Calculations on O on Ge's site in zinc-blende GeSi (F-43m) (ordered model, charge -1, 1 unpaired electron, O relaxed off the site, like an interstitial beside a vacancy, no free-carrier scattering, 1e20 defects/cm³) with HSE06 (partly with r2SCAN force constants) + T-matrix and Boltzmann transport (remark: the same calculation in r2SCAN missed its lab check on dopants that give free carriers; leaves out scattering by the defect's spin or reorientation; from a small supercell, whose images affect the defect strongly; the real, disordered material conducts heat much less well) yield a mean defect scattering rate of 0.5 THz phonons of 0.076 ns⁻¹, a mean defect scattering rate of 1 THz phonons of 1.4 ns⁻¹, a mean defect scattering rate of 1.5 THz phonons of 11 ns⁻¹, a mean defect scattering rate of 2 THz phonons of 82 ns⁻¹, a mean defect scattering rate of 3 THz phonons of 110 ns⁻¹ and a mean defect scattering rate of 4 THz phonons of 110 ns⁻¹. Calculations on the band of the scissor of NH2 bonded to two Mo (2 modes per cell) at the reacting site after the step N2H4 → NH2* + NH2* (N2H4 dissociates at its N-N bond) on bare Mo(110) (1.1 nm² cell) with rev-vdW-DF2 (remark: not checked against measurements; the product may have lower forms) yield an absolute IR intensity A per cell (E-field perpendicular to the surface) of 50 km/mol. Calculations on the gas-phase dissociative electron attachment e⁻ + Co(acac)(CO) → Co(CO)⁻ + acac (acac: acetylacetonato) with ωB97M-V//ωB97X-D3(BJ) (remark: not checked against measurements; spin-contaminated) yield a thermochemical threshold Eth(0 K) of 3.90 eV. With r2SCAN+rVV10, we obtain for a Mo atom (in F4Mo; bonded to 4 F, and to 2 O of the surface) of the adsorbed product of the step O-H* + O-MoF5* → (O)2MoF4* + HF (earlier: MoF6 binds at O-H and loses F as HF) on OH-terminated amorphous InGaZnO4 (6.9 OH nm⁻²) (at a coverage of 0.86/nm²) (remark: one small patch, and a learned potential made the glass; the surface is metastable, as it has a lower form; the product may have lower forms) a minimum bond distance r_min(Mo–F) of 1.85 Å, a length of the longest molybdenum–fluorine bond of 2.15 Å, a minimum adsorbate–substrate bond length d(Mo–O) of 1.74 Å, a longest Mo–O bond length to the surface of 1.81 Å and a Δz above the uppermost heavy atom of the adsorbate-free surface of 0.0 Å. With rev-vdW-DF2//r2SCAN+rVV10, we obtain for the reaction ZnEt* → Zn* + Et* (further dissociation; following ZnEt2 → ZnEt* + Et*; the grafted Zn is bonded to three Rh of the surface) on bare Rh(111) (0.99 nm² cell) (remark: not checked against measurements; its electronic state is in doubt; r2SCAN+rVV10's magnetism here may be an artefact) an energy of reaction of 0.13 eV and a ΔE to the best-site product found of -0.03 eV. Calculations on the activated complex through which HfF4 and BCl3 exchange ligands in the gas phase to form HfClF3 and BCl2F (2-step reaction in the singlet state, step 2) with ωB97X-D3(BJ) yield a distance between the B and F atoms that become bonded in the reaction of 1.43 Å and a Mayer bond order for the boron–fluorine bond established in the course of the reaction of 0.84. Calculations on a single Ti atom adsorbed on Ir(100) with transition-state theory on r2SCAN+rVV10 (remark: this method missed its lab check on barriers) yield a jump rate per path along the easiest diffusion direction at 25 °C of 1.8e-05 s⁻¹, a jump rate per path along the easiest diffusion direction at 100 °C of 0.053 s⁻¹, a jump rate per path along the easiest diffusion direction at 250 °C of 480 s⁻¹ and a jump rate per path along the easiest diffusion direction at 400 °C of 75000 s⁻¹. With r2SCAN, we obtain for AlAs (F-43m) (uniaxial tension along [111] superimposed on a constant hydrostatic pressure of 4 GPa, other stress components relaxed, stress and strain relative to the hydrostatic state) an Al-As bond length (most elongated bond of this type) under a tensile strain of 12.5% of 2.631 Å, an Al-As bond length (most elongated bond of this type) under a tensile strain of 15% of 2.697 Å, an Al-As bond length (most elongated bond of this type) under a tensile strain of 17.5% of 2.773 Å, an Al-As bond length (most elongated bond of this type) under a tensile strain of 20% of 2.862 Å and an Al-As bond length (most elongated bond of this type) under a tensile strain of 22.5% of 2.963 Å. With r2SCAN with HSE06 band edges, we obtain for Si on Al's site in InAl3P4 (P-43m) (an ordered alloy, in the growth that favours it most, with chemical potentials relative to the elements of 0 eV for Si and -1.13 eV for Al) (remark: not checked against measurements) a defect formation energy at the valence band maximum (q = +1) of -1.11 eV, a defect formation energy at the valence band maximum (q = -1) of 3.88 eV and a defect formation energy at mid-gap of 0.09 eV. Calculations on an O atom (bonded to 4 Zn; 3.67 Å from the defect) at interstitial H (charge -1; as H on metal; nearest metals Zn at 1.6 Å, Zn at 1.8 Å, Zn at 3.1 Å, Zn at 3.2 Å and Ga at 3.3 Å) in amorphous Ga-Zn mixed oxide with a molar Ga-to-Zn ratio of 1:5 with r2SCAN (remark: not checked against measurements; a learned potential made the glass; usually not the lowest form at this charge; without the cell's charged background, about 0.2 eV higher per unit of positive charge; with the core hole its sign may differ) yield an O 1s binding energy shift in the initial-state approximation, relative to the O mean in the pristine film of -0.28 eV and a change in the atom's initial-state O 1s binding energy on introducing the defect of -0.01 eV. Calculations on Au on Si's site next to Se on Si's site in diamond cubic Si (Fd-3m) (charge +1, spin 1, about C3v symmetry, nucleus: Si with 4 Si at 2.33 to 2.36 Å, 3.74 Å from the atom with the most spin, mean of 3 alike) with r2SCAN on HSE06 geometries (remark: the ground state is unsure; the isotropic part lacks core polarization) yield an isotropic part of the ²⁹Si hyperfine tensor of 2.26 MHz and an anisotropic ²⁹Si hyperfine constant b (A∥ = a + 2b) of -0.47 MHz. With r2SCAN+rVV10//rev-vdW-DF2, we obtain for SiHCl3* → SiHCl2* + Cl* on Ni/Si-terminated NiSi(111) with 1.9 (EtCp) per nm² already adsorbed (lateral cell area: 1.54 nm²) (remark: the same calculation in rev-vdW-DF2 missed its lab check on clean surfaces' barriers; the layer rearranges into a higher form than its reference, and a lower one may exist; the clean surface was searched harder than the layer; the clean surface's cell may differ in width) a ΔETS relative to the clean surface (gas-phase reference for both) of 0.28 eV.